- orthorhombic Ge2Pt (Pnnm): DFT-PBE heat of formation -0.34 eV per atom
- trigonal Ba2La2Rh7 (P-3m1): DFT-PBE total magnetic moment per atom 0.00 μB per atom
- tetragonal InLaPtSn2 (P4/nmm): DFT (r2SCAN) mean atomic volume 25.5 Å3/atom
- Sc2Mg2Hf3Al13 (P4mm): DFT (r2SCAN) D_calc 4.88 g/cm^3, cohesive energy (E_coh) 4.26 eV per atom, DOS at EF 0.345 per eV per atom
- Mg3Ni7B2 (R-3m): DFT (r2SCAN) total magnetic moment per atom 0.00 μB per atom
- gamma-Ga (Cmcm), (201) surface: DFT (r2SCAN) work function φ 4.20 eV; vs observed: Ga (Cmce): work function = 4.4 eV (polycrystal)
- trigonal As3Hf2ScSe6 (P-31m): DFT (r2SCAN) total magnetic moment per atom 0.00 μB per atom
- hexagonal Bi2O15Si6 (P63/m): G0W0 with spin-orbit coupling computed band gap 6.92 eV